Computed values

[HSE06] polar orthorhombic Hf0.5Zr0.5O2 (space group 29) with cation-site Eu at 12.5% and compensating O vacancies on 3.12% of the O sublattice, zero pressure, one Hf14Zr14Eu4O62 SQS (remark: not checked against measurements; 4f levels left out): theoretical band gap (counting any defect levels) = 5.3 eV